With AM05, we obtain for a neutral vacant bromine site in a sheet of Br2FY (36-atom cell, μi = μi(pure element)) (remark: doubtful: it includes the strain energy of another functional's geometry) a formation energy E_f of 4.05 eV. With HSE06+D3(BJ), we obtain for neutral selenium on the tellurium site (site 1 of 4) in HfSe2Te2Zr (Pm, #6) (24-atom cell, μi = μi(pure element)) (remark: doubtful: it includes the strain energy of another functional's geometry) a formation energy E_f of -0.64 eV. Calculations on a neutral Hg vacancy in MgHgSeTe (Pmm2) (32-atom cell, from the pure elements) with PBEsol (remark: doubtful) yield a formation energy E_f of 2.12 eV. With HSE06, we obtain for a slab model of the (001) surface of CoHf2Ni6 (around 12 Å in thickness, indices relative to the ordered structure's axes, outermost Ni exchanged for Pd) a computed Eg of 0.00 eV. Calculations on neutral tellurium on the iodine site in IScTe (P3m1, #156) (27-atom supercell) with r2SCAN+rVV10 (remark: doubtful) yield a net spin magnetisation per cell of 0.103 μB and a largest on-site spin moment of 0.016 μB. Calculations on Sr3CaZn2 (P4/mmm) with PET-OMat-S (machine-learned potential) (remark: without LO-TO splitting) yield an ω_max(Γ) of 126 cm-1. Calculations on the (0001) surface of MgMn2F6 (R-3) (10.1 Å film) with SCAN+rVV10 yield an ionisation energy of 6.46 eV. Calculations on the (110) surface of ZrTi2V2N5 (I4/mmm) (6.4 Å film) with PBEsol yield a workfunction of 3.06 eV. Calculations on the (110) surface of MgHfZrZn (P4mm) (6.5 Å film) with HISS+SOC yield a workfunction of 3.68 eV. With PBEsol, we obtain for hcp Cu (ε_biaxial = +1.5%, strain plane (0001)) an electronic DOS in a window of about ±0.4 eV centered on the Fermi energy of 0.325 states/eV per atom. Calculations on a neutral Al-on-Pd antisite in HfPdNiAl (P-6m2) (32-atom cell) with HSE06 yield an electronic DOS in a window of about ±0.4 eV centered on the Fermi energy of 0.344 states/eV per atom. With HISS, we obtain for a neutral vacant cobalt site in PdF2-type CoF2 (24-atom supercell) (remark: not the ground state) a net spin magnetisation per cell of 23 μB and a largest on-site spin moment of 3.381 μB. With PBEsol, we obtain for In2GaTe2Se (Imm2) an electronic DOS in a window of about ±0.2 eV centered on the Fermi energy of 0.409 states/eV per atom. With optB88-vdW, we obtain for a neutral vacant rhodium site in Cu2RhSc (P4/mmm, #123) (32-atom supercell) an electronic DOS in a window of about ±0.4 eV centered on the Fermi energy of 0.374 states/eV per atom. Calculations on a two-dimensional (2D) nanosheet of PtSe6Sn2 (P-31m, #162) (1-layer slab) with HSEsol yield a computed Eg of 2.08 eV. Calculations on Hf substituting for Zr (site 3 of 3) in Zr5Ru (P4/mmm) (1 in 20) with BEEF-vdW yield an electronic DOS in a window of about ±0.4 eV centered on the Fermi energy of 1.168 states/eV per atom. With r2SCAN, we obtain for Fe2GaNi(100) (I4/mmm, #139) (film 3.5 angstroms in thickness) a computed Eg of 0.00 eV. Calculations on Cu2GdIn(110) (Fm-3m, #225) (film 7.0 angstroms in thickness) with r2SCAN yield an electronic DOS in a window of about ±0.2 eV centered on the Fermi energy of 0.524 states/eV per atom, a spin polarisation in the vicinity of the Fermi level of 7.37 % and a largest on-site spin moment of 6.912 μB. Calculations on a neutral vacant titanium site (site 2 of 3) in Si8Ta2Ti3Zr3 (Pm, #6) (32-atom supercell) with r2SCAN+SOC yield an electronic DOS in a window of about ±0.4 eV centered on the Fermi energy of 0.404 states/eV per atom. Calculations on a neutral vacant oxygen site in CoO6SeSr (P312, #149) (27-atom supercell) with PBEsol yield an electronic DOS in a window of about ±0.4 eV centered on the Fermi energy of 0.384 states/eV per atom, a spin polarisation in the vicinity of the Fermi level of -46.50 %, a net spin magnetisation per cell of 3 μB and a largest on-site spin moment of 1.539 μB. Calculations on AsBeHSr(11-20) (P3m1, #156) (film 9.9 angstroms in thickness) with HSE06 yield an electron affinity (EA) of 2.54 eV. Calculations on Mo2Ta5(100) (I4/mmm, #139) (film 4.8 angstroms in thickness) with r2SCAN yield an average nearest-neighbour interatomic distance of 2.622 Å, a separation of the film's two opposite outermost atomic planes of 2.968 Å and a closest atom–atom distance of 2.369 Å. Calculations on neutral hydrogen at an interstitial site in HfS4Sc2 (Cmmm, #65) (28-atom cell, μi = μi(pure element)) with vdW-DF-C09 (remark: doubtful: it includes the strain energy of another functional's geometry) yield a formation energy E_f of 0.51 eV. Calculations on Ga4IrRh2Sr(10-10) (R-3m, #166) (film 4.8 angstroms in thickness) with PBEsol (remark: doubtful: the cells may differ in a second way, such as a distortion that only some of them made, so their differences needn't come from the stated change) yield a workfunction of 4.13 eV.